PBEsol gives the (100) surface of SrPtGa3 (space group I4mm) (8.7 Å film) a surface energy of 1.0 J/m².

HSE06 predicts that Mn<sub>Cd</sub> (site 1 of 6) in ordered CdS<sub>0.625</sub>Se<sub>0.125</sub>Te<sub>0.25</sub> (space group Pmm2) (1 in 16) has a calculated widest gap near the Fermi level of 1.309 eV, a calculated gap between filled and empty levels of 1.309 eV, a net spin moment of the cell of 5 μB and a largest spin moment on one atom of 4.470 μB.